Relaxed structures from a DFT study of Au on Si's site at the perfect 60° dislocation in Si (Fd-3m)

They can include metastable forms and reference structures, such as a clean host or a free molecule. Learned potentials proposed many of the starting structures, and made any amorphous part.

The defect in the dipole's cell (AuSi575, charge -1), relaxed in r2SCAN:
576
Lattice="18.2425 -18.9558 -1.0481 21.6862 18.9558 0.6063 0 0 15.3992" pbc="T T T"
Si 23.827 -0.408 -0.172
Si 25.965 0.441 -0.19
Si 17.629 -2.757 -0.056
Si 19.822 -16.204 0.003
Si 22.107 -15.404 0.018
Si 15.479 -3.593 0.008
Si 22.106 -3.56 -0.027
Si 24.317 -2.743 -0.007
Si 15.482 -15.433 0.059
Si 15.636 -13.081 0.128
Si 22.274 -13.035 0.07
Si 17.842 -12.251 0.084
Si 24.548 -12.272 0.114
Si 17.888 -9.891 0.103
Si 24.592 -9.876 0.112
Si 20.099 -9.086 0.082
Si 13.498 -6.83 0.14
Si 20.047 -6.723 0.052
Si 26.841 -6.65 0.128
Si 15.64 -5.947 0.085
Si 22.259 -5.926 0.054
Si 29.095 -3.305 0.144
Si 11.298 -3.174 0.139
Si 13.539 -9.149 0.169
Si 26.847 -9.076 0.175
Si 29.094 -5.759 0.192
Si 11.34 -9.879 0.334
Si 10.897 -0.924 0.328
Si 31.536 -2.631 0.35
Si 32.229 -0.322 0.442
Si 9.124 -6.14 0.473
Si 38.793 -0.43 0.503
Si 34.503 0.401 0.509
Si 6.909 -6.784 0.591
Si 9.143 -3.854 0.581
Si 4.985 -2.749 0.744
Si 34.948 2.736 0.722
Si 30.794 3.843 0.891
Si 33.025 6.771 0.872
Si 5.436 -0.414 0.961
Si 7.71 0.311 1.034
Si 1.143 0.409 0.964
Si 30.81 6.129 0.994
Si 29.046 0.915 1.15
Si 8.404 2.619 1.133
Si 28.596 9.865 1.13
Si 22.081 9.81 1.21
Si 28.64 3.164 1.337
Si 10.847 3.293 1.348
Si 10.848 5.746 1.305
Si 26.44 6.815 1.331
Si 13.084 9.067 1.325
Si 26.397 9.133 1.291
Si 22.08 12.176 1.342
Si 24.28 13.054 1.322
Si 24.301 5.928 1.393
Si 13.102 6.64 1.375
Au 19.825 9.05 1.426
Si 15.335 9.867 1.395
Si 15.382 12.262 1.375
Si 17.654 13.03 1.406
Si 24.454 15.406 1.4
Si 15.637 2.737 1.511
Si 17.846 3.571 1.536
Si 24.464 3.576 1.477
Si 17.737 5.949 1.479
Si 17.822 15.394 1.459
Si 20.113 16.183 1.463
Si 22.316 2.736 1.558
Si 19.99 6.666 1.568
Si 13.981 -0.451 1.679
Si 20.542 -0.412 1.739
Si 16.122 0.395 1.673
Si 22.723 0.398 1.745
Si 27.187 -0.295 1.759
Si 18.757 -15.401 1.939
Si 18.757 -3.567 1.885
Si 14.378 -2.804 1.927
Si 20.941 -2.761 1.877
Si 16.52 -16.24 1.962
Si 18.929 -13.041 1.998
Si 21.167 -12.24 1.996
Si 21.218 -9.871 2.006
Si 16.794 -9.097 2.034
Si 23.455 -9.082 2.027
Si 16.737 -6.744 2.01
Si 23.418 -6.701 1.991
Si 18.921 -5.928 1.969
Si 25.654 -5.886 2.03
Si 12.365 -3.903 2.043
Si 25.545 -3.501 1.951
Si 27.785 -2.609 2.005
Si 14.576 -12.261 2.061
Si 14.611 -9.924 2.09
Si 27.97 -9.922 2.12
Si 30.224 -6.619 2.143
Si 12.433 -6.186 2.117
Si 32.513 -5.879 2.249
Si 10.235 -9.16 2.296
Si 32.635 -3.492 2.283
Si 34.982 -2.757 2.344
Si 31.17 0.714 2.263
Si 10.227 -6.86 2.358
Si 35.498 -0.427 2.431
Si 37.769 0.379 2.446
Si 5.848 -5.97 2.535
Si 8.119 -2.953 2.54
Si 5.931 -3.643 2.637
Si 33.956 3.617 2.664
Si 10.845 -0.898 2.774
Si 31.752 2.939 2.758
Si 34.056 5.947 2.768
Si 2.183 -0.414 2.886
Si 4.473 0.398 2.928
Si 8.566 -0.672 2.954
Si 4.951 2.737 2.99
Si 29.717 6.828 2.97
Si 29.697 9.131 3.025
Si 7.299 3.462 3.06
Si 7.421 5.854 3.096
Si 27.552 6.048 3.238
Si 9.71 6.597 3.205
Si 23.08 9.065 3.214
Si 11.956 9.902 3.234
Si 25.27 9.921 3.194
Si 25.324 12.248 3.233
Si 12.152 2.623 3.329
Si 14.289 5.875 3.323
Si 23.189 6.713 3.316
Si 18.58 9.804 3.325
Si 18.735 12.171 3.316
Si 20.986 12.971 3.286
Si 25.561 2.793 3.421
Si 14.398 3.493 3.397
Si 27.647 3.722 3.37
Si 21.041 5.817 3.442
Si 16.518 6.695 3.37
Si 16.384 9.073 3.377
Si 21.177 15.344 3.363
Si 23.42 16.2 3.353
Si 12.689 0.304 3.506
Si 18.998 2.744 3.479
Si 21.206 3.486 3.503
Si 17.224 -0.427 3.64
Si 19.386 0.398 3.635
Si 23.931 -0.397 3.695
Si 26.096 0.486 3.689
Si 22.11 -3.555 3.823
Si 17.635 -2.769 3.801
Si 24.327 -2.743 3.846
Si 19.822 -16.203 3.852
Si 15.466 -15.432 3.894
Si 22.103 -15.398 3.866
Si 22.272 -13.032 3.919
Si 17.841 -12.252 3.931
Si 20.1 -9.085 3.93
Si 20.049 -6.72 3.899
Si 15.638 -5.957 3.94
Si 22.262 -5.923 3.902
Si 15.488 -3.602 3.852
Si 11.218 -3 3.852
Si 15.631 -13.077 3.966
Si 24.545 -12.268 3.962
Si 17.889 -9.891 3.951
Si 24.59 -9.875 3.961
Si 13.542 -9.182 4.047
Si 26.844 -9.077 4.025
Si 13.51 -6.871 4.044
Si 26.836 -6.652 3.978
Si 29.086 -5.763 4.039
Si 29.078 -3.313 3.986
Si 11.336 -9.902 4.188
Si 31.502 -2.637 4.189
Si 32.058 -0.301 4.203
Si 9.128 -6.098 4.309
Si 34.402 0.413 4.318
Si 6.912 -6.759 4.429
Si 9.132 -3.8 4.404
Si 38.806 -0.445 4.351
Si 5.006 -2.755 4.61
Si 34.923 2.737 4.554
Si 33.014 6.746 4.729
Si 1.132 0.41 4.805
Si 30.801 3.785 4.766
Si 5.531 -0.429 4.85
Si 30.801 6.084 4.856
Si 7.875 0.286 4.971
Si 8.432 2.622 4.994
Si 28.584 9.889 4.965
Si 26.426 6.855 5.129
Si 26.373 9.165 5.099
Si 10.857 3.295 5.207
Si 10.846 5.745 5.161
Si 24.299 5.94 5.236
Si 13.094 6.634 5.228
Si 13.044 9.059 5.201
Si 19.779 9.062 5.221
Si 22.003 9.856 5.167
Si 22.078 12.217 5.214
Si 15.38 12.25 5.232
Si 17.658 13.007 5.244
Si 24.29 13.049 5.187
Si 28.717 2.983 5.323
Si 24.45 3.583 5.333
Si 17.672 5.905 5.306
Si 19.887 6.696 5.307
Si 15.277 9.86 5.278
Si 17.828 15.375 5.305
Si 24.463 15.405 5.264
Si 20.115 16.165 5.301
Si 15.614 2.724 5.355
Si 22.32 2.708 5.429
Si 17.83 3.538 5.382
Si 13.845 -0.503 5.501
Si 16.011 0.375 5.506
Si 20.555 -0.417 5.569
Si 22.73 0.38 5.581
Si 18.761 -3.573 5.739
Si 20.943 -2.763 5.727
Si 27.247 -0.322 5.683
Si 16.506 -16.238 5.801
Si 18.749 -15.406 5.786
Si 18.924 -13.045 5.847
Si 21.165 -12.243 5.847
Si 23.413 -6.707 5.842
Si 18.928 -5.931 5.821
Si 12.29 -3.738 5.806
Si 25.54 -3.511 5.806
Si 14.377 -2.812 5.764
Si 14.594 -12.274 5.915
Si 14.631 -9.948 5.947
Si 21.214 -9.874 5.858
Si 16.801 -9.095 5.883
Si 23.452 -9.087 5.879
Si 16.745 -6.741 5.861
Si 12.383 -6.063 5.932
Si 25.648 -5.893 5.883
Si 27.786 -2.64 5.864
Si 27.955 -9.919 5.98
Si 30.222 -6.614 5.994
Si 10.232 -9.144 6.132
Si 32.511 -5.867 6.095
Si 32.635 -3.476 6.123
Si 10.216 -6.842 6.195
Si 34.983 -2.754 6.181
Si 35.459 -0.417 6.238
Si 31.37 0.658 6.219
Si 37.751 0.378 6.271
Si 5.872 -5.963 6.392
Si 8.182 -2.952 6.414
Si 29.092 0.882 6.404
Si 5.977 -3.632 6.501
Si 33.999 3.631 6.524
Si 31.815 2.939 6.629
Si 34.073 5.955 6.621
Si 2.165 -0.402 6.718
Si 4.435 0.412 6.739
Si 4.95 2.744 6.832
Si 29.708 6.849 6.808
Si 8.768 -0.728 6.912
Si 7.298 3.477 6.901
Si 7.417 5.864 6.943
Si 29.691 9.149 6.858
Si 27.575 3.892 7.134
Si 27.503 6.174 7.055
Si 9.706 6.603 7.057
Si 23.115 9.081 7.096
Si 11.934 9.906 7.099
Si 25.306 9.904 7.059
Si 25.351 12.242 7.093
Si 12.155 2.593 7.188
Si 14.283 5.87 7.175
Si 21.01 5.915 7.241
Si 16.517 6.687 7.218
Si 23.195 6.728 7.162
Si 16.468 9.068 7.18
Si 18.712 9.843 7.179
Si 18.76 12.214 7.169
Si 21.001 13.012 7.155
Si 21.175 15.374 7.22
Si 23.412 16.216 7.199
Si 18.999 2.747 7.329
Si 25.563 2.793 7.257
Si 14.396 3.484 7.251
Si 21.184 3.552 7.322
Si 12.754 0.279 7.429
Si 17.223 -0.418 7.455
Si 23.83 -0.417 7.543
Si 19.4 0.4 7.466
Si 25.964 0.442 7.513
Si 17.627 -2.761 7.643
Si 19.821 -16.204 7.701
Si 22.107 -15.405 7.718
Si 15.477 -3.597 7.707
Si 22.106 -3.561 7.674
Si 24.318 -2.749 7.702
Si 15.483 -15.431 7.755
Si 15.637 -13.08 7.826
Si 22.273 -13.036 7.77
Si 17.842 -12.25 7.783
Si 24.547 -12.272 7.816
Si 17.888 -9.891 7.803
Si 24.585 -9.877 7.818
Si 20.099 -9.086 7.782
Si 13.497 -6.831 7.838
Si 20.047 -6.723 7.753
Si 26.838 -6.651 7.829
Si 15.639 -5.949 7.784
Si 22.258 -5.926 7.754
Si 29.092 -3.304 7.843
Si 11.297 -3.179 7.839
Si 13.541 -9.149 7.864
Si 26.837 -9.077 7.883
Si 29.09 -5.758 7.892
Si 11.343 -9.879 8.025
Si 31.533 -2.628 8.047
Si 10.892 -0.93 8.028
Si 32.229 -0.319 8.139
Si 9.123 -6.143 8.171
Si 38.792 -0.429 8.199
Si 34.501 0.413 8.2
Si 6.908 -6.785 8.288
Si 9.141 -3.857 8.28
Si 4.987 -2.75 8.445
Si 34.947 2.744 8.416
Si 30.797 3.843 8.589
Si 33.026 6.772 8.57
Si 5.433 -0.414 8.66
Si 7.709 0.309 8.734
Si 1.143 0.408 8.662
Si 30.813 6.128 8.691
Si 29.048 0.913 8.849
Si 8.401 2.618 8.834
Si 28.59 9.865 8.821
Si 28.644 3.162 9.035
Si 10.846 3.29 9.049
Si 10.845 5.744 9.007
Si 26.435 6.818 9.031
Si 13.085 9.062 9.032
Si 26.387 9.136 8.981
Si 22.042 9.871 9.045
Si 24.296 13.062 9.029
Si 24.292 5.937 9.09
Si 13.098 6.635 9.078
Si 19.828 9.076 9.114
Si 15.344 9.861 9.099
Si 22.089 12.232 9.072
Si 15.388 12.257 9.075
Si 17.664 13.018 9.099
Si 24.453 15.414 9.103
Si 15.628 2.729 9.209
Si 17.836 3.551 9.233
Si 24.46 3.584 9.175
Si 17.68 5.918 9.157
Si 19.893 6.713 9.165
Si 17.827 15.39 9.152
Si 20.115 16.184 9.159
Si 22.309 2.754 9.265
Si 13.978 -0.455 9.378
Si 20.541 -0.411 9.44
Si 16.117 0.391 9.372
Si 27.188 -0.295 9.458
Si 22.718 0.408 9.451
Si 18.757 -15.4 9.638
Si 18.756 -3.567 9.585
Si 14.376 -2.806 9.626
Si 20.941 -2.759 9.577
Si 16.52 -16.236 9.659
Si 18.928 -13.04 9.697
Si 21.166 -12.239 9.696
Si 21.214 -9.871 9.708
Si 16.793 -9.097 9.733
Si 23.45 -9.082 9.73
Si 16.736 -6.743 9.71
Si 23.417 -6.702 9.692
Si 18.92 -5.927 9.67
Si 25.653 -5.889 9.732
Si 12.364 -3.905 9.743
Si 25.546 -3.506 9.654
Si 27.785 -2.609 9.705
Si 14.577 -12.261 9.76
Si 14.609 -9.924 9.788
Si 27.974 -9.922 9.822
Si 30.226 -6.619 9.84
Si 12.434 -6.187 9.816
Si 32.513 -5.876 9.944
Si 10.245 -9.162 9.987
Si 32.634 -3.487 9.978
Si 34.976 -2.735 10.024
Si 31.172 0.716 9.962
Si 10.228 -6.861 10.056
Si 35.495 -0.412 10.118
Si 37.769 0.384 10.142
Si 5.863 -5.964 10.237
Si 8.124 -2.951 10.24
Si 5.938 -3.637 10.338
Si 33.957 3.618 10.362
Si 10.848 -0.894 10.474
Si 31.754 2.94 10.456
Si 34.056 5.948 10.467
Si 2.188 -0.4 10.588
Si 4.477 0.404 10.629
Si 8.569 -0.669 10.654
Si 4.953 2.741 10.69
Si 29.719 6.826 10.665
Si 29.711 9.13 10.708
Si 7.301 3.464 10.761
Si 7.423 5.856 10.798
Si 27.554 6.046 10.933
Si 9.714 6.599 10.909
Si 11.964 9.903 10.937
Si 25.31 9.935 10.904
Si 25.343 12.261 10.941
Si 12.157 2.629 11.03
Si 14.297 5.885 11.025
Si 23.192 6.729 11.018
Si 16.491 9.082 11.038
Si 23.136 9.085 10.965
Si 18.77 12.235 11.026
Si 21.014 13.028 11.012
Si 25.563 2.791 11.113
Si 14.405 3.501 11.099
Si 27.649 3.72 11.066
Si 21.003 5.936 11.112
Si 16.533 6.701 11.075
Si 18.733 9.865 11.052
Si 21.187 15.389 11.074
Si 23.432 16.218 11.058
Si 12.692 0.309 11.206
Si 18.998 2.757 11.182
Si 21.18 3.571 11.174
Si 17.226 -0.418 11.34
Si 19.389 0.408 11.336
Si 23.93 -0.395 11.392
Si 26.097 0.484 11.385
Si 22.109 -3.554 11.523
Si 17.636 -2.763 11.5
Si 24.326 -2.743 11.545
Si 19.822 -16.198 11.553
Si 15.466 -15.432 11.594
Si 22.105 -15.396 11.567
Si 22.272 -13.03 11.619
Si 17.84 -12.252 11.631
Si 20.097 -9.085 11.631
Si 20.048 -6.72 11.599
Si 15.639 -5.954 11.64
Si 22.261 -5.921 11.602
Si 15.489 -3.599 11.553
Si 11.222 -2.996 11.553
Si 15.63 -13.077 11.666
Si 24.546 -12.267 11.662
Si 17.886 -9.891 11.652
Si 24.59 -9.875 11.661
Si 13.542 -9.181 11.747
Si 26.846 -9.078 11.724
Si 13.51 -6.87 11.744
Si 26.838 -6.654 11.677
Si 29.088 -5.762 11.736
Si 29.08 -3.312 11.684
Si 11.336 -9.903 11.887
Si 31.503 -2.636 11.887
Si 32.059 -0.3 11.902
Si 9.136 -6.094 12.009
Si 34.403 0.414 12.016
Si 6.924 -6.757 12.13
Si 9.137 -3.796 12.105
Si 38.805 -0.427 12.053
Si 5.015 -2.748 12.312
Si 34.923 2.738 12.254
Si 33.015 6.745 12.429
Si 1.134 0.418 12.507
Si 30.803 3.785 12.466
Si 5.536 -0.423 12.551
Si 30.802 6.083 12.555
Si 7.881 0.291 12.672
Si 8.438 2.627 12.695
Si 28.629 9.89 12.653
Si 26.433 6.854 12.821
Si 26.435 9.165 12.783
Si 10.866 3.304 12.909
Si 10.861 5.754 12.863
Si 24.306 5.932 12.93
Si 13.117 6.646 12.934
Si 13.101 9.071 12.883
Si 22.062 9.881 12.902
Si 22.099 12.242 12.929
Si 15.389 12.266 12.923
Si 17.645 13.074 12.921
Si 24.309 13.064 12.892
Si 28.718 2.982 13.021
Si 24.456 3.579 13.024
Si 17.691 5.93 13.02
Si 19.838 9.116 13.011
Si 15.362 9.872 12.959
Si 17.821 15.423 12.985
Si 24.473 15.418 12.969
Si 20.115 16.192 13.007
Si 15.624 2.737 13.059
Si 22.309 2.746 13.101
Si 17.839 3.558 13.089
Si 19.9 6.74 13.052
Si 13.849 -0.496 13.201
Si 16.016 0.386 13.207
Si 20.554 -0.41 13.27
Si 22.722 0.405 13.26
Si 18.762 -3.569 13.438
Si 20.944 -2.758 13.427
Si 27.248 -0.323 13.381
Si 16.505 -16.235 13.504
Si 18.749 -15.405 13.488
Si 18.924 -13.044 13.548
Si 21.164 -12.243 13.547
Si 23.414 -6.706 13.541
Si 18.928 -5.928 13.52
Si 12.293 -3.735 13.507
Si 25.541 -3.511 13.503
Si 14.38 -2.806 13.464
Si 14.593 -12.275 13.617
Si 14.627 -9.949 13.649
Si 21.214 -9.874 13.557
Si 16.799 -9.095 13.585
Si 23.452 -9.086 13.577
Si 16.745 -6.74 13.561
Si 12.386 -6.061 13.633
Si 25.65 -5.894 13.581
Si 27.788 -2.641 13.563
Si 27.973 -9.917 13.668
Si 30.226 -6.612 13.689
Si 10.24 -9.144 13.837
Si 32.513 -5.865 13.791
Si 32.635 -3.474 13.821
Si 10.219 -6.84 13.897
Si 34.981 -2.749 13.882
Si 35.458 -0.414 13.939
Si 31.371 0.657 13.92
Si 37.75 0.383 13.977
Si 5.882 -5.956 14.093
Si 8.187 -2.947 14.114
Si 29.093 0.882 14.103
Si 5.984 -3.627 14.203
Si 34 3.625 14.228
Si 31.814 2.938 14.33
Si 34.073 5.952 14.323
Si 2.17 -0.393 14.419
Si 4.439 0.417 14.44
Si 4.953 2.747 14.532
Si 29.709 6.849 14.507
Si 8.773 -0.723 14.612
Si 7.301 3.48 14.601
Si 7.421 5.866 14.641
Si 29.701 9.149 14.563
Si 25.393 9.91 14.734
Si 27.575 3.891 14.831
Si 27.505 6.173 14.752
Si 9.712 6.606 14.755
Si 23.238 9.068 14.763
Si 11.96 9.908 14.78
Si 25.365 12.245 14.795
Si 18.743 12.323 14.836
Si 12.167 2.606 14.89
Si 14.321 5.896 14.884
Si 16.565 6.73 14.941
Si 23.217 6.716 14.857
Si 16.54 9.119 14.901
Si 18.758 10.012 14.912
Si 21.005 13.044 14.855
Si 21.183 15.396 14.921
Si 23.419 16.228 14.901
Si 19.008 2.761 15.034
Si 25.564 2.79 14.954
Si 14.411 3.504 14.954
Si 21.198 3.558 15.015
Si 21.027 5.92 14.982
Si 12.76 0.288 15.13
Si 17.227 -0.412 15.155
Si 19.403 0.409 15.167
